Simulation summary

* free pair of neutral helium and lanthanum atoms, lowest-energy spin-unrestricted solution found: scalar-relativistic Hartree-Fock (remark: unlike r2SCAN's) twice the total spin projection (2S_z) at 0.1 Å 3, twice the total spin projection (2S_z) at 0.15 Å 1, twice the total spin projection (2S_z) at 0.2 Å 1, twice the total spin projection (2S_z) at 0.25 Å 1, twice the total spin projection (2S_z) at 0.3 Å 1, twice the total spin projection (2S_z) at 0.5 Å 1
* an isolated pair of neutral Na and Rb atoms, lowest electronic state found, spin-unrestricted: scalar-relativistic LDA (remark: unlike r2SCAN's) twice the total spin projection (2S_z) at 0.3 Å 2, twice the total spin projection (2S_z) at 0.35 Å 2, twice the total spin projection (2S_z) at 0.4 Å 2, twice the total spin projection (2S_z) at 0.45 Å 2, twice the total spin projection (2S_z) at 0.5 Å 2, twice the total spin projection (2S_z) at 0.6 Å 2
* free pair of neutral niobium and molybdenum atoms, lowest-energy spin-unrestricted solution found: scalar-relativistic r2SCAN twice the total spin projection (2S_z) at 0.9 Å 1, twice the total spin projection (2S_z) at 1 Å 1, twice the total spin projection (2S_z) at 1.1 Å 1, twice the total spin projection (2S_z) at 1.2 Å 1, twice the total spin projection (2S_z) at 1.3 Å 1, twice the total spin projection (2S_z) at 1.4 Å 1
* free pair of neutral niobium and antimony atoms, lowest-energy spin-unrestricted solution found: scalar-relativistic r2SCAN twice the total spin projection (2S_z) at 1.4 Å 2, twice the total spin projection (2S_z) at 1.5 Å 4, twice the total spin projection (2S_z) at 1.6 Å 4, twice the total spin projection (2S_z) at 1.8 Å 4, twice the total spin projection (2S_z) at 2 Å 2, twice the total spin projection (2S_z) at 2.2 Å 2
* free pair of neutral technetium and rhodium atoms, lowest-energy spin-unrestricted solution found: scalar-relativistic LDA (remark: unlike r2SCAN's) twice the total spin projection (2S_z) at 0.35 Å 2, twice the total spin projection (2S_z) at 0.45 Å 0.00, twice the total spin projection (2S_z) at 0.6 Å 4, twice the total spin projection (2S_z) at 1.3 Å 0.00, twice the total spin projection (2S_z) at 1.8 Å 0.00
* free pair of neutral silicon and nickel atoms, lowest-energy spin-unrestricted solution found: scalar-relativistic Hartree-Fock (remark: unlike r2SCAN's) twice the total spin projection (2S_z) at 0.6 Å 0.00, twice the total spin projection (2S_z) at 0.7 Å 4, twice the total spin projection (2S_z) at 0.8 Å 4, twice the total spin projection (2S_z) at 1.3 Å 4, twice the total spin projection (2S_z) at 1.4 Å 4, twice the total spin projection (2S_z) at 1.5 Å 4
* an isolated pair of neutral Ta and Pt atoms, lowest electronic state found, spin-unrestricted: scalar-relativistic r2SCAN twice the total spin projection (2S_z) at 0.45 Å 3, twice the total spin projection (2S_z) at 0.5 Å 1, twice the total spin projection (2S_z) at 0.6 Å 1, twice the total spin projection (2S_z) at 0.7 Å 1, twice the total spin projection (2S_z) at 0.8 Å 3, twice the total spin projection (2S_z) at 0.9 Å 3
* free pair of neutral carbon and tantalum atoms, lowest-energy spin-unrestricted solution found: scalar-relativistic r2SCAN (remark: spin-contaminated, so the true ground state's may differ) twice the total spin projection (2S_z) at 1.1 Å 1, twice the total spin projection (2S_z) at 1.2 Å 1, twice the total spin projection (2S_z) at 1.3 Å 1, twice the total spin projection (2S_z) at 1.4 Å 1, twice the total spin projection (2S_z) at 1.5 Å 1
* free pair of neutral nitrogen and niobium atoms, lowest-energy spin-unrestricted solution found: scalar-relativistic MP2 (remark: less sure, as one determinant describes the pair poorly; unlike r2SCAN's) twice the total spin projection (2S_z) at 0.8 Å 2
* free pair of neutral lithium and calcium atoms, lowest-energy spin-unrestricted solution found: scalar-relativistic LDA (remark: unlike r2SCAN's) twice the total spin projection (2S_z) at 0.7 Å 1, twice the total spin projection (2S_z) at 1.1 Å 1, twice the total spin projection (2S_z) at 1.2 Å 1, twice the total spin projection (2S_z) at 1.3 Å 1, twice the total spin projection (2S_z) at 1.4 Å 1, twice the total spin projection (2S_z) at 1.5 Å 1
* an isolated pair of neutral Pd and Bi atoms, lowest electronic state found, spin-unrestricted: scalar-relativistic MP2 (remark: unlike r2SCAN's) twice the total spin projection (2S_z) at 1.6 Å 1, twice the total spin projection (2S_z) at 2.2 Å 3
* free pair of neutral helium and scandium atoms, lowest-energy spin-unrestricted solution found: scalar-relativistic PBE0 (remark: unlike r2SCAN's) twice the total spin projection (2S_z) at 0.7 Å 1
* free pair of neutral phosphorus and platinum atoms, lowest-energy spin-unrestricted solution found: scalar-relativistic r2SCAN twice the total spin projection (2S_z) at 1.2 Å 1, twice the total spin projection (2S_z) at 1.3 Å 1, twice the total spin projection (2S_z) at 1.4 Å 1, twice the total spin projection (2S_z) at 1.5 Å 1, twice the total spin projection (2S_z) at 1.6 Å 1, twice the total spin projection (2S_z) at 1.8 Å 1
* free pair of neutral silicon and phosphorus atoms, lowest-energy spin-unrestricted solution found: scalar-relativistic MP2 (remark: unlike r2SCAN's) twice the total spin projection (2S_z) at 0.3 Å 3
* free pair of neutral hafnium and tungsten atoms, lowest-energy spin-unrestricted solution found: scalar-relativistic Hartree-Fock (remark: unlike r2SCAN's) twice the total spin projection (2S_z) at 0.45 Å 4, twice the total spin projection (2S_z) at 0.5 Å 2, twice the total spin projection (2S_z) at 1.5 Å 2, twice the total spin projection (2S_z) at 1.8 Å 4, twice the total spin projection (2S_z) at 2 Å 4
* an isolated pair of neutral Cd and Tl atoms, lowest electronic state found, spin-unrestricted: scalar-relativistic r2SCAN twice the total spin projection (2S_z) at 0.9 Å 1, twice the total spin projection (2S_z) at 1 Å 1, twice the total spin projection (2S_z) at 1.1 Å 1, twice the total spin projection (2S_z) at 1.2 Å 1, twice the total spin projection (2S_z) at 1.3 Å 3, twice the total spin projection (2S_z) at 1.4 Å 3
* free pair of neutral cesium and lanthanum atoms, lowest-energy spin-unrestricted solution found: scalar-relativistic r2SCAN (remark: spin-contaminated, so the true ground state's may differ) twice the total spin projection (2S_z) at 2.2 Å 2, twice the total spin projection (2S_z) at 2.4 Å 2, twice the total spin projection (2S_z) at 2.6 Å 2, twice the total spin projection (2S_z) at 3.25 Å 2
* free pair of neutral boron and molybdenum atoms, lowest-energy spin-unrestricted solution found: scalar-relativistic LDA (remark: unlike r2SCAN's) twice the total spin projection (2S_z) at 0.9 Å 1, twice the total spin projection (2S_z) at 1.2 Å 1, twice the total spin projection (2S_z) at 1.6 Å 1
* free pair of neutral titanium and osmium atoms, lowest-energy spin-unrestricted solution found: scalar-relativistic r2SCAN twice the total spin projection (2S_z) at 0.7 Å 0.00, twice the total spin projection (2S_z) at 0.8 Å 0.00, twice the total spin projection (2S_z) at 0.9 Å 0.00, twice the total spin projection (2S_z) at 1 Å 0.00, twice the total spin projection (2S_z) at 1.1 Å 0.00, twice the total spin projection (2S_z) at 1.2 Å 0.00
* an isolated pair of neutral S and Nb atoms, lowest electronic state found, spin-unrestricted: scalar-relativistic r2SCAN (remark: spin-contaminated, so the true ground state's may differ) twice the total spin projection (2S_z) at 1.2 Å 1
* an isolated pair of neutral Ne and P atoms, lowest electronic state found, spin-unrestricted: scalar-relativistic CCSD(T) (remark: unlike r2SCAN's) twice the total spin projection (2S_z) at 1.8 Å 1
* free pair of neutral nitrogen and ruthenium atoms, lowest-energy spin-unrestricted solution found: scalar-relativistic r2SCAN twice the total spin projection (2S_z) at 0.15 Å 3, twice the total spin projection (2S_z) at 0.2 Å 1, twice the total spin projection (2S_z) at 0.25 Å 1, twice the total spin projection (2S_z) at 0.3 Å 1, twice the total spin projection (2S_z) at 0.35 Å 1, twice the total spin projection (2S_z) at 0.4 Å 1
* free pair of neutral silver and barium atoms, lowest-energy spin-unrestricted solution found: scalar-relativistic r2SCAN (remark: spin-contaminated, so the true ground state's may differ) twice the total spin projection (2S_z) at 0.6 Å 3
* free pair of neutral lithium and copper atoms, lowest-energy spin-unrestricted solution found: scalar-relativistic CCSD(T) (remark: unlike r2SCAN's) twice the total spin projection (2S_z) at 0.25 Å 0.00, twice the total spin projection (2S_z) at 0.3 Å 0.00, twice the total spin projection (2S_z) at 0.35 Å 0.00, twice the total spin projection (2S_z) at 0.4 Å 0.00, twice the total spin projection (2S_z) at 0.45 Å 0.00, twice the total spin projection (2S_z) at 0.5 Å 0.00